Simulation summary

Within r2SCAN+rVV10, a shorted capacitor of tetragonal (P4mm) BaTiO3 (001) between RuO2-ended SrRuO3(001) electrodes (17 cation planes thick, ending in BaO, cubic perovskite SrRuO3 strained to fit the film, abrupt single-domain model, with La in place of all the outermost cations at its top interface, polarized away from the top interface, reached by spontaneous reversal from the opposite polarity, planes counted from the interface that the polarization points away from) (remark: not checked against measurements) is found to have a mean Bader charge per cation in cation plane 13 of 1.56 e, a mean Bader charge per cation in cation plane 14 of 2.29 e, a mean Bader charge per cation in cation plane 15 of 1.56 e, a mean Bader charge per cation in cation plane 16 of 2.28 e and a mean Bader charge per cation in cation plane 17 of 1.56 e. a shorted capacitor of tetragonal (P4mm) PbTiO3 (001) between SrO-ended SrRuO3(001) electrodes (17 cation planes thick, ending in TiO2, cubic perovskite SrRuO3 strained to fit the film, abrupt single-domain model, with Al in place of all the outermost cations at its top interface, polarized toward the top interface, reached by spontaneous reversal from the opposite polarity, planes counted from the interface that the polarization points away from) was studied in r2SCAN+rVV10 (remark: not checked against measurements), where its mean Bader charge per cation in cation plane 13 equals 2.30 e, its mean Bader charge per cation in cation plane 14 equals 1.43 e, its mean Bader charge per cation in cation plane 15 equals 2.31 e, its mean Bader charge per cation in cation plane 16 equals 1.39 e and its mean Bader charge per cation in cation plane 17 equals 2.52 e.